DFT results

## R-3c LaCuO3(11-20) on F-43m ZnS(110)
r2SCAN+rVV10 with HSE06 band edges results
remark: this method failed a lab check: a barrier's change between two metals on one substrate
n-type Schottky barrier: 2.95 eV
p-type Schottky barrier: 0.45 eV

## Tb deposited on InGaP2(110)
r2SCAN with HSE06 band edges results
remark: this method failed a lab check: a barrier's change between two contacts on one III–V crystal; this method failed a lab check: a barrier's change between two nitrides or other such compounds on Si or Ge; 4f levels left out
n-type Schottky barrier: 0.72 eV
p-type Schottky barrier: 1.01 eV

## C49-TiSi2 on GaN(0001)
r2SCAN with HSE06 band edges results
remark: this method failed its lab check
n-type Schottky barrier: 0.31 eV
p-type Schottky barrier: 2.84 eV

## NiSi deposited on GaN(0001)
r2SCAN with HSE06 band edges results
remark: this method failed its lab check
n-type Schottky barrier: 1.14 eV
p-type Schottky barrier: 2.02 eV

## TiPt8 on CdSe(000-1)
r2SCAN with HSE06 band edges results
remark: this method failed its lab check
n-type Schottky barrier: -0.05 eV
p-type Schottky barrier: 1.47 eV

## bixbyite-type In2O3(110) with a Pt(001) overlayer
r2SCAN+rVV10 with HSE06 band edges results
n-type Schottky barrier: 0.24 eV

## MoSi2 deposited on Si(110), with Se segregation
r2SCAN with HSE06 band edges results
remark: this method failed its lab check
n-type Schottky barrier: 0.28 eV
p-type Schottky barrier: 0.84 eV

## LaTe(100) deposited on Ag2ZnSiS4(010)
r2SCAN+rVV10 with HSE06 band edges results
remark: this method failed a lab check: a barrier's change between two metals on one substrate
n-type Schottky barrier: 0.43 eV
p-type Schottky barrier: 2.55 eV